Simulation summary

r²SCAN run on bct Sn (I4/mmm) finished: plasma frequency anisotropy ωp,mid/ωp,max along the principal axes = 1, solar absorptivity of a planar surface = 13 %, visible light transmission (VLT) at 200 nm film thickness = 0.00 %, quasi-static Q_LSPR (−ε1/ε2) at 555 nm = 1.85, optical reflectivity at a wavelength of 555 nm = 87 %, reflectance difference between polarizations at 555 nm = 3 points